{"formula": "C₅₄H₅₈Ge₂", "sg": "P1̄", "xc": "LDA", "electron effective mass [electron masses]": 1.50}
{"formula": "TiHf₂SiO₈", "sg": "Cmm2", "xc": "LDA", "remark": "doubtful", "electron effective mass [electron masses]": 1.30}
{"formula": "H₅NCl₂", "sg": "Imm2", "case": "under +5.4% shear between [010] and [001]", "xc": "r²SCAN+D3(BJ)", "electron effective mass [electron masses]": 0.46}
{"formula": "Pt₄Na₂SeS₅", "sg": "Cm", "xc": "PBEsol", "electron effective mass [electron masses]": 0.38}